thiourea (CH$_4$N$_2$S) (space group Pnma, No. 62), +2.4% [001] uniaxial strain, lateral dimensions fixed; HSE06+D3; calculated E$_{gap}$: 4.7 eV
NaAcPb2S4 (space group F222); r²SCANh; calculated E$_{gap}$: 1.8 eV
CuRbCs$_4$Sb$_2$ (space group R$\bar{3}$m, No. 166), -1% axial strain in the [1$\bar{1}$00] direction; B3LYP; calculated E$_{gap}$: 1.6 eV
In$_4$B$_3$P$_7$ (space group Imm2, No. 44), at p = 6 GPa; HSE06; calculated E$_{gap}$: 1.0 eV